Calculated properties

[r2SCAN+rVV10 with HSE06 band edges] cubic CoAl2O4(100) grown on double perovskite Ca3WO6(001): valence offset (film less substrate) = 0.56 eV, conduction offset (film less substrate) = 1.03 eV
[r2SCAN meta-GGA] Pt3Si contact to diamond(100): interface energy = 3.47 J/m²
[r2SCAN meta-GGA] Ti5Si3 contact to Si(111), with interfacial Al: interface energy = 0.95 J/m²
[r2SCAN+rVV10] monolayer MoTe2 with a tetragonal LaOF(101) overlayer (remark: this method missed its lab check): static permittivity of the film along the normal = 13.6
[a dielectric-dependent hybrid + spin-orbit coupling] KTaO3/AgNbO3 heterojunction grown on KTa0.75Nb0.25O3(001): hole barrier from the first layer into the second = -0.853 eV, calculated first layer's gap = 3.772 eV, calculated second layer's gap = 2.241 eV
[r2SCAN with HSE06 band edges] NiSi on Si(001), with segregated In (remark: this method failed its lab check): electron barrier = 0.59 eV, hole barrier = 0.53 eV
[r2SCAN meta-GGA] substitutional Mg on the Ga/In site at the TiN(001)/In0.5Ga0.5As(001) interface, 1.44×10¹⁴ cm⁻² (remark: the Fermi level reaches a band edge; an idealized interface; this method failed its lab check on Si and Ge): electron barrier = 0.37 eV, hole barrier = -0.08 eV
[r2SCAN+rVV10 with HSE06 band edges] I4/mmm WSi2(101) on Pnma YF3(010) (remark: this method failed a lab check: a barrier's change between two metals on one substrate): electron barrier = 4.15 eV, hole barrier = 6.16 eV
[r2SCAN with hybrid band edges] a-BTaO4/GaN heterojunction (remark: a learned potential made the glass; this method failed a lab check: barrier for electrons): electron barrier = 1.706 eV
[r2SCAN+rVV10] PtSSe/ZrS2 heterobilayer: binding energy = 14.56 meV/Å², spacing = 3.365 Å, interface dipole = -0.111 eV
[dielectric-dependent PBE0] a-Ta0.9La0.1O2.4/4H-SiC heterojunction (remark: a learned potential made the glass): calculated insulator gap = 5.574 eV
[r2SCAN+rVV10 with HSE06 band edges] Im-3m V(110) on Ia-3 Dy2O3(110) (remark: this method failed a lab check: a barrier's change between two metals on one substrate; 4f levels left out): electron barrier = 0.91 eV, hole barrier = 4.58 eV
[r2SCAN+rVV10 with HSE06 band edges] cubic GaAs(100) grown on rock-salt NiO(100): valence offset (film less substrate) = 1.84 eV, conduction offset (film less substrate) = -1.48 eV
[r2SCAN with HSE06's opening] a-SiO2/largely crystalline HfO2 with a dipole layer of mixed oxide, 75% Ag plus 25% B (remark: a learned potential made the glass): calculated slab gap = 3.316 eV
[r2SCAN+rVV10 with HSE06 band edges] monoclinic Al2O3(100) grown on tetragonal CuGaTe2(103): valence offset (film less substrate) = -3.13 eV, conduction offset (film less substrate) = 2.31 eV
[r2SCAN with HSE06 band edges] LaPt2 on c-BN(001) (remark: this method failed its lab check): electron barrier = 3.89 eV, hole barrier = 1.89 eV
[r2SCAN+rVV10] Pb(001)–rock salt-structured TiC(110) interface: spacing = 2.02 Å
[r2SCAN+rVV10] Cu(111)–scheelite-structured CaMoO4(001) interface: spacing = 2.18 Å
[r2SCAN+rVV10] Sn(100)–pseudobrookite-structured Ta3N5(110) interface: spacing = 2.20 Å
[r2SCAN meta-GGA] largely disordered Ba3Zr on amorphous ZrO2 with 2 O/nm² between them (remark: a learned potential made the glass; this method failed its lab check): effective work function = 3.650 eV
[r2SCAN+rVV10 with HSE06 band edges] Pm-3m TiIr3(110) on F-43m BAs(110) (remark: this method failed a lab check: a barrier's change between two metals on one substrate): electron barrier = 1.45 eV, hole barrier = 0.30 eV
[r2SCAN+rVV10] hexagonal WN(10-10) with an orthorhombic LaYO3(100) overlayer (remark: an idealized interface; this method failed its lab check): inverse interface capacitance with relaxed ions = 0.4 m²/F, added equivalent oxide thickness with relaxed ions = 0.1 Å
[r2SCAN+rVV10] hexagonal InN(11-20) with an orthorhombic CoGe2(110) overlayer (remark: this method failed a lab check: work of separation): work of separation = 2.16 J/m²
[r2SCAN meta-GGA] Sb_Si substitutional impurity at the CoSi2(111)∥Si(111) interface, type-B orientation, 1.95×10¹⁴ cm⁻² (remark: the contact is strongly strained; a lone dopant may differ; an idealized interface; this method failed its lab check): energy relative to the main interface site (in place of Si, in the interior of Si) = 0.84 eV, energy relative to the main interface site (in place of Si, in the sixth atomic layer of Si) = 0.74 eV, energy relative to the main interface site (in place of Si, in the third atomic layer of Si) = 0.54 eV, energy relative to the main interface site (in place of Si, in the second atomic layer of Si) = 0.00 eV, energy relative to the main interface site (in place of Si, in the first atomic layer of Si) = 0.19 eV, energy relative to the main interface site (in place of Si, in the interior of CoSi2) = 1.15 eV
[r2SCAN+rVV10] P2/c NiWO4(120) on Pbcm PbO(100): work of separation = 0.37 J/m², shortest distance across = 3.01 Å, interface dipole = 0.87 eV
[r2SCAN+rVV10 with HSE06 band edges] MoSeTe/WTe2 heterobilayer: electron barrier from the lower sheet into the upper = 0.167 eV
[r2SCAN+rVV10] NiAl(110) on Ti-ended CaTiO3(010) (orthorhombic perovskite structure): spacing = 2.14 Å
[r2SCAN+rVV10] hexagonal SrAgP(10-14) with a δ-NbN(100) overlayer: shortest distance across = 2.27 Å, interface dipole = 0.19 eV
[r2SCAN with HSE06 band edges] YSi contact to BP(110) (remark: this method failed a lab check: a barrier's change between two contacts on one III–V crystal; this method failed a lab check: a barrier's change between two nitrides or other such compounds on Si or Ge): electron barrier = 1.48 eV, hole barrier = 0.47 eV
[r2SCAN+rVV10] scheelite CaWO4(001) with a tetragonal Nb3Si(100) overlayer (remark: this method failed a lab check: work of separation): work of separation = 1.80 J/m²
[r2SCAN+rVV10] Pm-3m Sr3SnO(110) on I-42d CaGeN2(110) (remark: this method failed a lab check: work of separation): work of separation = 0.84 J/m²
[HSE06 hybrid DFT] cubic CdTe(100) grown on trigonal Te(10-10) (remark: this method missed its lab check): valence offset (film less substrate) = -0.09 eV, conduction offset (film less substrate) = 0.79 eV [measured: the interface of Te with CdTe: valence band offset = 0.26 eV (in size, photoemission)]